Crystal, Symmetry, Functional, Result
Sr2FeSnO5, Ima2, r2SCAN+U, largest local moment 3.29 Bohr magnetons; saturation magnetisation μ_0M_s 0.00 T; energy change from FM to the most stable non-FM ordering -18.2 meV per magnetic atom
Na3NpO4, Fmmm, PBE, largest local moment 1.70 Bohr magnetons; saturation magnetisation μ_0M_s 0.21 T; unsigned degree of spin polarisation at EF 100 %; energy change from FM to the most stable non-FM ordering 1 meV per magnetic atom